Calculated properties

## wurtzite ZnO (space group P63mc), Al on Zn's site, charge +1, C3v symmetry, local vibrational mode: the 5th highest of 5, in a phonon gap
DFT (r2SCAN) results
angle of the mode eigenvector to the crystallographic c axis at the defect's aluminum atom: 11 °